Simulation summary

formula & space group & method & density of states within about 0.2 eV of the Fermi level [states/eV per atom] \\
\hline
AgCO$_{3}$ & R$\bar{3}$c, No. 167 & r2SCAN+rVV10 & 0.499 \\